L12 Al3Sc (Pm-3m), Cr on Al's site by RPBE (remark: not checked against measurements) -> highest slope of formation energy vs. tensile strain among defect orientations, uniaxial stress along [100] -3 meV/%